Computed values

TM predicts that trigonal AgLaSeSO8 in No. 156 ((0001) plane strained biaxially by -2.4%) has a calculated smallest direct gap of 3.121 eV.
evGW@r2SCAN predicts that monoclinic Al3In3As4P2 in No. 8 has a calculated smallest direct gap of 1.871 eV.
GW (G0W0@HSE06) predicts that orthorhombic HgLi2GeS2Se2 in No. 42 (biaxially strained by +2% in the (001) plane, cell otherwise fixed) has a calculated smallest direct gap of 2.654 eV.
HSE gives monoclinic SnPb4STe2Se2 in No. 12 a calculated smallest direct gap of 0.683 eV.
DSH predicts that monoclinic benzene (C6H6) has a calculated smallest direct gap of 7.233 eV.
r2SCANh predicts that calcium ferrite-type CaAl2O4 in Pnma (+1.5% biaxial strain in the (001) plane) has a calculated smallest direct gap of 6.547 eV.
mBEEF gives Ca2BiNbO6 in C2/m (-3% uniaxial strain along [010]) a calculated smallest direct gap of 2.372 eV.
Experiment gives Xe (fcc, Fm-3m) a band gap of 9.3 eV. LDA (VWN) predicts that Xe in P63/mmc has a calculated smallest direct gap of 5.809 eV.
GW (G0W0@PBEsol) gives monoclinic La2Ba2O5 in No. 14 ((001) plane strained biaxially by +1.5%) a calculated smallest direct gap of 5.459 eV.
DFT-LDA predicts that orthorhombic CS2 in No. 60 has a calculated smallest direct gap of 2.437 eV.
HSE06+D3(BJ) predicts that C7H5Br2NO2 in P-1 (-3% uniaxial strain along [001], other dimensions held) has a calculated smallest direct gap of 3.734 eV and a hole conductivity effective mass (directional harmonic mean) of 2.387 m₀.
revM06 predicts that SiBr4 in I-43m (at 1 GPa) has a calculated smallest direct gap of 7.143 eV.
HSE gives triclinic GaAlP2Te4Se4 in No. 1 a calculated smallest direct gap of 1.485 eV.
GW (G0W0@HSE06) gives trigonal SiSb4S7 in No. 164 a calculated smallest direct gap of 0.669 eV.
DSH gives cubic ReRa2LiO6 in No. 225 a calculated smallest direct gap of 4.121 eV.
sX-LDA predicts that triclinic Cd6Zn4SeSTe8 in No. 1 ((001) plane strained biaxially by +0.5%) has a calculated smallest direct gap of 1.319 eV.
In the lab, unstrained GaAgS2 (I-42d) shows a band gap of 2.7 eV. vdW-DF gives chalcopyrite GaAgS2 (biaxially strained by +1.6% in the (110) plane, cell otherwise fixed) a calculated smallest direct gap of 1.273 eV.
TPSS predicts that monoclinic PbMg3SrN4 in No. 8 (-1.5% axial strain in the [001] direction) has a calculated smallest direct gap of 0.479 eV.
DD-RSH-CAM gives tetragonal Ba2RbCsP2 in No. 115 a calculated smallest direct gap of 1.819 eV.
HSE gives α-PbCsBr3 a calculated smallest direct gap of 2.308 eV and an E − E(Pnma) of 12.39 meV atom⁻¹.
r²SCAN gives tetragonal CdCuAgSiTe4 in No. 82 ((001) plane strained biaxially by -0.8%) a calculated smallest direct gap of 0.646 eV.
GW (G0W0@r2SCAN) gives monoclinic Y2SSe2 in No. 12 a calculated smallest direct gap of 3.108 eV.
PBEsol+D3(BJ) predicts that hexagonal SbCl5 in No. 194 (under 0.5 GPa) has a calculated smallest direct gap of 1.526 eV.
optB88-vdW predicts that orthorhombic Pb3O4 in No. 55 (-0.5% axial strain in the [100] direction) has a calculated smallest direct gap of 1.437 eV.
GW (G0W0@HSE06) gives orthorhombic BiF3 in No. 63 a calculated smallest direct gap of 7.596 eV and a median optical excitation energy of 10.98 eV.
HSE06+D3 gives trigonal CaAt2 in No. 164 ((0001) plane strained biaxially by +2%) a calculated smallest direct gap of 3.738 eV, a hole conductivity effective mass (directional harmonic mean) of 0.594 m₀, a strain energy of 3.130 meV atom⁻¹ and a mean in-plane stress σ∥ (positive = tensile) of 0.561 GPa.
rVV10 gives triclinic C8H14O4 in No. 1 ((010) plane strained biaxially by -0.5%) (remark: doubtful: the cell may not be fully relaxed) a calculated smallest direct gap of 4.991 eV.
GLLB-SC gives Ca3PSb in Pmmn a calculated smallest direct gap of 1.857 eV.
GGA-PBEsol predicts that hexagonal YbTlS2 in No. 194 (at the lattice parameters of CsYbS2) (remark: 4f levels left out) has a calculated smallest direct gap of 2.158 eV.
r²SCAN predicts that orthorhombic Al2Ga2ZnMgO8 in No. 44 (biaxially strained by -1.5% in the (001) plane, cell otherwise fixed) has a calculated smallest direct gap of 4.496 eV.
GGA-PBEsol gives trigonal ordered PbSe0.8Te0.2 in No. 156 a calculated smallest direct gap of 0.679 eV.
HSE gives orthorhombic VTaIn6O8 in No. 25 ((001) plane strained biaxially by -1.6%) a calculated smallest direct gap of 2.046 eV, a strain energy of 2.203 meV atom⁻¹ and a mean in-plane stress σ∥ (positive = tensile) of -1.096 GPa.